Calculated properties

Q: What does rev-vdW-DF2+SOC give for VNi (Pm-3m)?
A: The net spin moment is 0.61 μB per atom.

Q: What does DFT-r2SCAN give for GaSrZn$_{3}$ (#107)?
A: The a-axis length is 4.350 angstrom, the length of lattice vector c is 10.61 angstrom, the mass density is 5.848 g/cc, the avg. NN distance r$_{NN}$ is 2.719 angstrom, the shortest Ga–neighbor distance in the first coordination shell is 2.565 angstrom and the first-shell Ga bond distance (max.) is 2.569 angstrom.

Task: estimate the DFT-PBEsol result for Au$_{4}$Zr (#87).
Answer: formation energy -0.47 eV atom⁻¹

Q: What does AM05 give for Mg3Y4Ga (P4/mmm) (+4.5% biaxial strain in the (001) plane)?
A: The calculated bandgap is 0.00 eV.